crystal	space group	system	theory	remark	isotropic hyperfine constant a(²⁹Si) [MHz]	A_dip(²⁹Si) (A∥ = A_iso + 2A_dip) [MHz]
Si	-	Ta_i, charge +2, spin 3/2, about Td symmetry, nucleus: Si with 4 Si at 2.35 to 2.36 Å, 5.96 Å from the atom with the most spin, mean of 12 alike	DD-PBE0 on HSE06 geometries	sensitive to the k-mesh; the isotropic part lacks core polarization	-2.37	-0.39
4H-SiC	P63mc	F on C's site next to a vacancy of C, 4H polytype, charge 0, spin 1/2, on the quasi-cubic site of C and the quasi-cubic site of C, about C1 symmetry, nucleus: Si with 4 C at 1.87 to 1.89 Å, 2.9 Å from the atom with the most spin	r²SCAN on HSE06 geometries	the isotropic part lacks core polarization	-34.3	-1.97